Simulation summary

Compound & System & Method & Remark & Result \\
\hline
pair of neutral W and Re atoms in vacuum & energies in the center-of-mass system, collision at zero impact parameter, lowest state found & scalar-relativistic r²SCAN & not checked against measurements & closest-approach distance at 300 eV 0.979 Å; closest-approach distance at 1000 eV 0.758 Å; closest-approach distance at 3000 eV 0.578 Å \\
pair of neutral Y and La atoms in vacuum & energies in the center-of-mass system, collision at zero impact parameter, lowest state found & scalar-relativistic Hartree-Fock & not checked against measurements & closest-approach distance at 3000 eV 0.505 Å \\
an isolated pair of neutral F and In atoms & lowest electronic state found, head-on collision, by centre-of-mass energy & scalar-relativistic ωB97M-V & not checked against measurements & closest-approach distance at 1 eV 1.471 Å; closest-approach distance at 3 eV 1.427 Å; closest-approach distance at 10 eV 1.322 Å; closest-approach distance at 30 eV 1.163 Å; closest-approach distance at 100 eV 0.925 Å; closest-approach distance at 300 eV 0.693 Å \\
pair of neutral Mo and Bi atoms in vacuum & energies in the center-of-mass system, collision at zero impact parameter, lowest state found & scalar-relativistic MP2 & not checked against measurements & closest-approach distance at 300 eV 1.002 Å; closest-approach distance at 1000 eV 0.749 Å; closest-approach distance at 3000 eV 0.547 Å \\
an isolated pair of neutral O and Ni atoms & lowest electronic state found, head-on collision, by centre-of-mass energy & scalar-relativistic MP2 & not checked against measurements & closest-approach distance at 1 eV 1.247 Å; closest-approach distance at 3 eV 1.200 Å; closest-approach distance at 10 eV 1.102 Å; closest-approach distance at 30 eV 0.946 Å; closest-approach distance at 100 eV 0.734 Å; closest-approach distance at 300 eV 0.552 Å \\
pair of neutral Cs and Ir atoms in vacuum & energies in the center-of-mass system, collision at zero impact parameter, lowest state found & scalar-relativistic LDA & not checked against measurements; lacks spin-orbit coupling, which matters here & closest-approach distance at 1 eV 1.886 Å; closest-approach distance at 3 eV 1.823 Å; closest-approach distance at 10 eV 1.684 Å; closest-approach distance at 30 eV 1.500 Å; closest-approach distance at 100 eV 1.255 Å \\
an isolated pair of neutral Cl and Ca atoms & lowest electronic state found, head-on collision, by centre-of-mass energy & scalar-relativistic ωB97M-V & not checked against measurements & closest-approach distance at 1000 eV 0.4585 Å; closest-approach distance at 3000 eV 0.2974 Å \\
pair of neutral Mo and Pd atoms in vacuum & energies in the center-of-mass system, collision at zero impact parameter, lowest state found & scalar-relativistic ωB97M-V & not checked against measurements & closest-approach distance at 1000 eV 0.688 Å; closest-approach distance at 3000 eV 0.4877 Å \\
pair of neutral O and Cu atoms in vacuum & energies in the center-of-mass system, collision at zero impact parameter, lowest state found & scalar-relativistic ωB97M-V & not checked against measurements & closest-approach distance at 1000 eV 0.3863 Å; closest-approach distance at 3000 eV 0.2426 Å \\
pair of neutral N and O atoms in vacuum & energies in the center-of-mass system, collision at zero impact parameter, lowest state found & scalar-relativistic CCSD(T) & not checked against measurements & closest-approach distance at 1 eV 0.885 Å; closest-approach distance at 3 eV 0.861 Å; closest-approach distance at 10 eV 0.801 Å; closest-approach distance at 30 eV 0.698 Å; closest-approach distance at 100 eV 0.552 Å; closest-approach distance at 300 eV 0.4021 Å \\
pair of neutral Al and Tc atoms in vacuum & energies in the center-of-mass system, collision at zero impact parameter, lowest state found & scalar-relativistic CCSD(T) & not checked against measurements; less sure, as one determinant describes the pair poorly & closest-approach distance at 10 eV 1.502 Å \\
pair of neutral S and Zr atoms in vacuum & energies in the center-of-mass system, collision at zero impact parameter, lowest state found & scalar-relativistic PBE0 & not checked against measurements & closest-approach distance at 1 eV 1.662 Å; closest-approach distance at 3 eV 1.612 Å; closest-approach distance at 10 eV 1.491 Å; closest-approach distance at 30 eV 1.300 Å; closest-approach distance at 100 eV 1.033 Å; closest-approach distance at 300 eV 0.782 Å \\
pair of neutral Sc and Br atoms in vacuum & energies in the center-of-mass system, collision at zero impact parameter, lowest state found & scalar-relativistic LDA & not checked against measurements & closest-approach distance at 1000 eV 0.542 Å; closest-approach distance at 3000 eV 0.3759 Å \\
an isolated pair of neutral Fe and Ni atoms & lowest electronic state found, head-on collision, by centre-of-mass energy & scalar-relativistic Hartree-Fock & not checked against measurements & closest-approach distance at 3000 eV 0.3697 Å \\
pair of neutral Se and Ag atoms in vacuum & energies in the center-of-mass system, collision at zero impact parameter, lowest state found & scalar-relativistic PBE0 & not checked against measurements & closest-approach distance at 1000 eV 0.646 Å; closest-approach distance at 3000 eV 0.4633 Å \\
an isolated pair of neutral K and Rh atoms & lowest electronic state found, head-on collision, by centre-of-mass energy & scalar-relativistic LDA & not checked against measurements & closest-approach distance at 1 eV 1.674 Å; closest-approach distance at 3 eV 1.600 Å; closest-approach distance at 10 eV 1.453 Å; closest-approach distance at 30 eV 1.261 Å; closest-approach distance at 100 eV 1.014 Å; closest-approach distance at 300 eV 0.800 Å \\
pair of neutral H and Y atoms in vacuum & energies in the center-of-mass system, collision at zero impact parameter, lowest state found & scalar-relativistic PBE0 & not checked against measurements & closest-approach distance at 1 eV 1.275 Å; closest-approach distance at 3 eV 1.177 Å; closest-approach distance at 10 eV 0.982 Å; closest-approach distance at 30 eV 0.755 Å; closest-approach distance at 100 eV 0.518 Å; closest-approach distance at 300 eV 0.3257 Å \\
pair of neutral Ne and Ir atoms in vacuum & energies in the center-of-mass system, collision at zero impact parameter, lowest state found & scalar-relativistic ωB97M-V & not checked against measurements; lacks spin-orbit coupling, which matters here & closest-approach distance at 1 eV 2.074 Å; closest-approach distance at 3 eV 1.739 Å; closest-approach distance at 10 eV 1.458 Å; closest-approach distance at 30 eV 1.220 Å; closest-approach distance at 100 eV 0.962 Å \\
pair of neutral Mo and Rh atoms in vacuum & energies in the center-of-mass system, collision at zero impact parameter, lowest state found & scalar-relativistic LDA & not checked against measurements & closest-approach distance at 1 eV 1.622 Å; closest-approach distance at 3 eV 1.577 Å; closest-approach distance at 10 eV 1.476 Å; closest-approach distance at 30 eV 1.325 Å; closest-approach distance at 100 eV 1.113 Å; closest-approach distance at 300 eV 0.905 Å \\
pair of neutral Mg and Sc atoms in vacuum & energies in the center-of-mass system, collision at zero impact parameter, lowest state found & scalar-relativistic MP2 & not checked against measurements & closest-approach distance at 3 eV 2.039 Å; closest-approach distance at 10 eV 1.558 Å; closest-approach distance at 30 eV 1.230 Å; closest-approach distance at 300 eV 0.628 Å; closest-approach distance at 1000 eV 0.4187 Å; closest-approach distance at 3000 eV 0.2596 Å \\
pair of neutral Ti and Se atoms in vacuum & energies in the center-of-mass system, collision at zero impact parameter, lowest state found & scalar-relativistic r²SCAN & not checked against measurements; r2SCAN's free Ti atom has a configuration that isn't the lowest in CCSD(T) & closest-approach distance at 1 eV 1.693 Å; closest-approach distance at 3 eV 1.637 Å; closest-approach distance at 10 eV 1.500 Å; closest-approach distance at 30 eV 1.295 Å; closest-approach distance at 100 eV 1.027 Å \\
an isolated pair of neutral Au and Hg atoms & lowest electronic state found, head-on collision, by centre-of-mass energy & scalar-relativistic Hartree-Fock & not checked against measurements & closest-approach distance at 1 eV 2.311 Å; closest-approach distance at 3 eV 2.114 Å; closest-approach distance at 10 eV 1.864 Å; closest-approach distance at 30 eV 1.613 Å; closest-approach distance at 100 eV 1.320 Å; closest-approach distance at 300 eV 1.056 Å \\
pair of neutral S and Cd atoms in vacuum & energies in the center-of-mass system, collision at zero impact parameter, lowest state found & scalar-relativistic MP2 & not checked against measurements & closest-approach distance at 1 eV 1.824 Å; closest-approach distance at 3 eV 1.714 Å; closest-approach distance at 10 eV 1.524 Å; closest-approach distance at 30 eV 1.294 Å; closest-approach distance at 100 eV 1.022 Å; closest-approach distance at 300 eV 0.798 Å \\
pair of neutral N and Ag atoms in vacuum & energies in the center-of-mass system, collision at zero impact parameter, lowest state found & scalar-relativistic ωB97M-V & not checked against measurements & closest-approach distance at 1000 eV 0.4357 Å; closest-approach distance at 3000 eV 0.2813 Å \\
an isolated pair of neutral Ar and Ge atoms & lowest electronic state found, head-on collision, by centre-of-mass energy & scalar-relativistic CCSD(T) & not checked against measurements & closest-approach distance at 1000 eV 0.519 Å \\
an isolated pair of neutral Cr and In atoms & lowest electronic state found, head-on collision, by centre-of-mass energy & scalar-relativistic r²SCAN & not checked against measurements & closest-approach distance at 1000 eV 0.608 Å; closest-approach distance at 3000 eV 0.4271 Å \\
pair of neutral Al and Kr atoms in vacuum & energies in the center-of-mass system, collision at zero impact parameter, lowest state found & scalar-relativistic LDA & not checked against measurements & closest-approach distance at 1000 eV 0.4949 Å; closest-approach distance at 3000 eV 0.3233 Å \\
pair of neutral Nb and Hf atoms in vacuum & energies in the center-of-mass system, collision at zero impact parameter, lowest state found & scalar-relativistic LDA & not checked against measurements & closest-approach distance at 300 eV 0.928 Å; closest-approach distance at 1000 eV 0.698 Å; closest-approach distance at 3000 eV 0.516 Å \\
an isolated pair of neutral B and Mn atoms & lowest electronic state found, head-on collision, by centre-of-mass energy & scalar-relativistic LDA & not checked against measurements & closest-approach distance at 1000 eV 0.3106 Å; closest-approach distance at 3000 eV 0.1896 Å \\
an isolated pair of neutral Ne and W atoms & lowest electronic state found, head-on collision, by centre-of-mass energy & scalar-relativistic CCSD(T) & not checked against measurements & closest-approach distance at 1000 eV 0.512 Å; closest-approach distance at 3000 eV 0.3504 Å \\
pair of neutral N and Sc atoms in vacuum & energies in the center-of-mass system, collision at zero impact parameter, lowest state found & scalar-relativistic Hartree-Fock & not checked against measurements; the basis may hold a barely bound electron too tightly & closest-approach distance at 300 eV 0.546 Å \\
pair of neutral Ga and Ru atoms in vacuum & energies in the center-of-mass system, collision at zero impact parameter, lowest state found & scalar-relativistic LDA & not checked against measurements & closest-approach distance at 1 eV 1.711 Å; closest-approach distance at 3 eV 1.649 Å; closest-approach distance at 10 eV 1.513 Å; closest-approach distance at 30 eV 1.320 Å; closest-approach distance at 100 eV 1.071 Å; closest-approach distance at 300 eV 0.838 Å \\